crystal & space group & method & calculated VBM–CBM gap [eV] \\
\hline
Al2B4N5Sb & Amm2 & rev-vdW-DF2 & 0.00 \\